Calculated properties

## O at the Σ5 (001) twist grain boundary in fcc Rh, one impurity atom per 0.72 nm²
RPBE results
remark: the same calculation in r2SCAN missed its lab check
segregation energy from interstitial solution in bulk rhodium to the energetically most favourable site (negative if bound): -1.27 eV